Calculated properties

Within ωB97X-D3(BJ), the product complex of the gas-phase reaction Mo(N(CH3)2)4 + C6H5OH → Mo(OC6H5)(N(CH3)2)3 + HN(CH3)2 (singlet; second reactant: a molecular model of a phenolic hydroxyl; surface modeled: an oxidised carbon mask, or a resist) is found to have a H-N bond distance (bond that forms during the reaction) of 1.02 Å and a MBO(H–N) for the bond formed during the reaction of 0.93.